Calculated properties

Calculations on [PtCl₅(OH)]2- (solvent: water) (six-coordinate octahedral, total spin 0) with B3LYP-D4/C-PCM with 12 explicit outer waters yield an average Pt–Cl bond length of 2.367 Å, a mean Pt–O(hydroxido) bond length of 2.029 Å, a total number of HBs donated to the outer solvating waters of 0.00 and a number of solute–outer water hydrogen bonds with the solute as acceptor of 6.
Calculations on [PtCl₃(OH)₂(H₂O)]- (solvent: water) (six-coordinate octahedral, total spin 0) with B3LYP-D4/C-PCM with 12 explicit outer waters (remark: a species may have a lower form) yield an average Pt–Cl bond length of 2.362 Å, a mean Pt–O(hydroxido) bond length of 2.005 Å, a Pt–water bond distance (avg.) of 2.077 Å, a total number of HBs donated to the outer solvating waters of 3 and a number of solute–outer water hydrogen bonds with the solute as acceptor of 6.
With B3LYP-D4/C-PCM with 12 explicit outer waters, we obtain for [PtCl₃(OH)(H₂O)₂] (solvent: water) (six-coordinate octahedral, total spin 0) an average Pt–Cl bond length of 2.345 Å, a mean Pt–O(hydroxido) bond length of 1.984 Å, a Pt–water bond distance (avg.) of 2.067 Å, a total number of HBs donated to the outer solvating waters of 4 and a number of solute–outer water hydrogen bonds with the solute as acceptor of 4.
With B3LYP-D4/C-PCM with 12 explicit outer waters, we obtain for aqueous [PtCl3(OH)3]²⁻ (octahedral, singlet) an average Pt–Cl bond length of 2.365 Å, a mean Pt–O(hydroxido) bond length of 2.025 Å, a total number of HBs donated to the outer solvating waters of 2 and a number of solute–outer water hydrogen bonds with the solute as acceptor of 7.
Calculations on [PtCl₅(H₂O)]- (solvent: water) (six-coordinate octahedral, total spin 0) with B3LYP-D4/C-PCM with 12 explicit outer waters yield an average Pt–Cl bond length of 2.357 Å, a Pt–water bond distance (avg.) of 2.077 Å, a total number of HBs donated to the outer solvating waters of 2 and a number of solute–outer water hydrogen bonds with the solute as acceptor of 5.